With HSE06, we obtain for the point defect Pd(Ga) in β-Ga2O3 in No. 12 (charge -1, spin 1, on the Ga site with 6 O at a mean 2.00 Å, about Cs symmetry, nucleus: Pd with 6 O at 2.12 to 2.24 Å, part of the defect and with the most spin) (remark: transition-metal guests' couplings missed their lab check; the orbital term is left out, and may be large) a ¹⁰⁵Pd isotropic hyperfine parameter a of 102 MHz and a Pd-105 anisotropic hf coupling b (A_parallel = a_iso + 2b) of 3.41 MHz.